{"formula": "WMoZrHf₃N₆", "sg": "R3, rhombohedral", "case": "neutral point defect V_Hf (site 2 of 3), 48-atom cell", "xc": "r2SCAN", "density of states within about 0.4 eV of the Fermi level [states/eV per atom]": 0.384}
{"formula": "(110)-oriented ordered Ge₀.₅Si₀.₅O₂ surface", "sg": "C222₁, orthorhombic", "case": "15.2 Å film", "xc": "PBE", "electron affinity [eV]": 4.3}